Calculated properties

Within PBEsol ΔSCF on r2SCAN+rVV10 geometries, a C atom (in C4F4; bonded to F and 2 C) of reacted hexafluorobutadiene (split into C4F4 (on Hf and O) and 2 × F (on Hf)) on HfO2(001) (monoclinic, clean surface) (coverage 0.95 per nm²) (remark: not checked against measurements; the surface is metastable, as it has a lower form; other products may be lower; less sure, as electrons probably drifted into a level that the hole pulls down) is found to have a C 1s binding energy shift with respect to C bonded to 2 C and F in the free C4F6 molecule of -1.02 eV.
Within r2SCAN ΔSCF on r2SCAN+rVV10 geometries, a C atom (in C5H12CuNO; bonded to 3 H and N; 1.3 Å above the adsorbate-free surface's top heavy atom) of the adsorbed product of the step O-H* + Cu(dmap)2 → O-Cu(dmap)* + Hdmap (dmap = 1-dimethylamino-2-propoxo) on low-cristobalite SiO2 (101) facet terminated by single silanols at 4.9/nm² (coverage 0.61 per nm²) (remark: not checked against measurements; the product may have lower forms) is found to have a C 1s BE shift from C with 4 bonded H neighbors in CH4 vapor of 0.89 eV, a ΔBE_initial(C 1s) vs. C bonded to 4 H in CH4(g) of 2.37 eV and a core-hole screening part of the C 1s CLS relative to C coordinated to 4 H in an isolated CH4 molecule of -1.48 eV.